First-principles data

When NiAg2Cu2Ir2 (space group Cm, monoclinic) is calculated with HSE06, the formation energy per atom is 0.41 eV/atom.

We ran r2SCAN on a Se-for-S substitution (SeS) (site 1 of 4) in Tl3Cu3Ta2S8 (space group P1, triclinic) (1 in every 16 substituted) and found that its substitution energy E_sub is 0.29 eV.

We ran vdW-DF2 on a (11-20)-oriented surface of ordered Sr0.5Ca0.5ZnSn (space group P3m1, trigonal) (9.3 Å thin film) and found that its computed Eg is 0.00 eV.

We ran HSE06 on a (100)-oriented surface of Cd2ZnSeTe2 (space group I-4m2, tetragonal) (4.4 Å thin film) and found that its computed Eg is 2.61 eV.

We ran r²SCAN+rVV10 on a (11-20)-oriented surface of RbLiRuF6 (space group P312, trigonal) (5.3 Å thin film) (remark: doubtful: it includes the strain energy of another functional's geometry) and found that its specific surface energy is 0.80 J m-2.

When Cd substituting for Hg in RhHg2 (space group P4/mmm) (1 in 16) is calculated with r²SCAN+SOC (remark: doubtful: it includes the strain energy of another functional's geometry), the substitution energy E_sub is -0.21 eV.

We ran vdW-DF-cx on an ultrathin sheet of 1T-tantalum disulfide (5-layer slab) and found that its density of states N(E) averaged over approximately EF ± 0.2 eV is 0.542 states/eV per atom.

When a Na-for-Sn substitution (NaSn) in zeta′-Au5Sn (1 in every 4 substituted) is calculated with TM (remark: doubtful), the density of states N(E) averaged over approximately EF ± 0.4 eV is 0.325 states/eV per atom.

We ran PBEsol on a neutral Zn vacancy defect (VZn) (site 1 of 5) in Cd2Zn5S7 (space group R3m, rhombohedral) (42-atom host supercell, chemical potentials taken from the elemental phases) and found that its E_f is 3.96 eV.

When an Al-for-Pb substitution (AlPb) (next to 3 Se) in PbCdSeTe (space group P1, triclinic) (1 in every 9 substituted) is calculated with LDA (remark: doubtful: it includes the strain energy of another functional's geometry), the substitution energy E_sub is 0.01 eV.

We ran PET-MAD-S 1.6 (machine-learned potential) on the (100) surface of Mg6CuZn (space group I4/mmm) (8.8 Å film) and found that its specific surface energy is 0.85 J m-2.

We ran TM on a neutral S-on-B antisite (SB) in CuBSSe (space group I212121, orthorhombic) (32-atom host supercell, chemical potentials taken from the elemental phases) (remark: doubtful: it includes the strain energy of another functional's geometry) and found that its E_f is 2.71 eV.

When Au3In (space group Pm-3m, cubic) is calculated with PBEsol (remark: doubtful), the density of states N(E) averaged over approximately EF ± 0.4 eV is 0.346 states/eV per atom.

We ran PBEsol+D3(BJ) on a neutral H interstitial in CaSb2O4 (space group C2/m) (28-atom cell, from the pure elements) (remark: doubtful) and found that its E_f is 0.60 eV.

We ran HSE06 on the (010) surface of Zr8CN2 (space group C2/m) (7.7 Å film) and found that its vacuum work function is 3.03 eV.

We ran PBEsol on Ba2SrSTeSe (space group Pm, monoclinic) and found that its K0 is 40 GPa.

We ran PBEsol on F substituting for O (next to 1 Ti and 2 V) in TiVO4 (space group I41md) (1 in 24) and found that its density of states N(E) averaged over approximately EF ± 0.4 eV is 0.357 states/eV per atom, its spin polarisation in the vicinity of the Fermi level is 83.40 %, its net magnetic moment of the simulation cell (spin only) is 7 μB and its maximum local spin moment is 1.034 μB.

When a Zr-for-Ba substitution (ZrBa) (site 1 of 2) in Ba2PtCu (space group R3m, rhombohedral) (1 in every 14 substituted) is calculated with rev-vdW-DF2, the density of states N(E) averaged over approximately EF ± 0.4 eV is 0.775 states/eV per atom.

We ran PBEsol on a (10-10)-oriented surface of BaPt3 (space group R-3m, rhombohedral) (6.6 Å thin film) and found that its specific surface energy is 1.59 J m-2.

We ran r2SCAN on a Ta-for-vanadium substitution (Ta(V)) (6-fold site) in V4C3Si (space group P63/mmc, hexagonal) (doped with 4.17% tantalum) and found that its density of states N(E) averaged over approximately EF ± 0.4 eV is 0.604 states/eV per atom.

When Y2HoCs3Se6 (space group C2/m, monoclinic) is calculated with PET-OMat-S+D3(BJ) (machine-learned potential), the K0 is 38 GPa.

We ran HISS on Mg4ZnNi3O8 (space group P-6m2, hexagonal) and found that its cell volume per atom is 10.9 Å^3/atom.

We ran LDA on a (110)-oriented surface of AuZn2Ga (space group P4/mmm, tetragonal) (9.8 Å thin film) and found that its vacuum work function is 4.61 eV.

We ran r2SCAN on Ca2Fe2Ge2N (space group C2/m, monoclinic) and found that its formation energy per atom is -0.49 eV/atom.

When La2Pd3NiGa2 (space group P3m1, trigonal) is calculated with r2SCAN, the density of states N(E) averaged over approximately EF ± 0.4 eV is 0.571 states/eV per atom.

We ran PBEsol+DMFT on the (100) surface of HfTiZnGa (space group I-4m2) (4.1 Å film) and found that its largest long-lived d-shell local moment in the paramagnetic state is 1.068 μB and its largest equal-time local magnetic moment of any d shell is 1.880 μB.

When the (001) surface of Y2FeC2 (space group C2/m) (22.5 Å film) is calculated with HSE06, the magnetic moment is 0.36 μ_B/atom.

When Ca3Zn2Cd2 (space group Immm, orthorhombic) is calculated with HSE06, the vL (polycrystal) is 3.523 km s⁻¹, the aggregate shear-wave velocity VS is 1.942 km s⁻¹ and the elastic Debye temperature θD is 214.6 K.

We ran PET-OMat-S (machine-learned potential) on Ba2Pd4As2BiSb (space group Cmcm, orthorhombic) and found that its cell volume per atom is 24.1 Å^3/atom.

We ran r2SCAN on Mn substituting for Si in BaSi2 (space group P4332) (1 in 16) (remark: doubtful: the moment doesn't fit the electron count, so bands are partly filled on this k-mesh) and found that its net magnetic moment of the simulation cell (spin only) is 4.111 μB and its maximum local spin moment is 3.918 μB.

We ran PBEsol on a (001)-oriented surface of Ta2W3 (space group P4/mmm, tetragonal) (8.0 Å thin film) and found that its density of states N(E) averaged over approximately EF ± 0.2 eV is 1.366 states/eV per atom.

When the (100) surface of Ni5Zn2As (space group I4/mmm) (3.6 Å film) is calculated with PBEsol, the vacuum work function is 4.75 eV.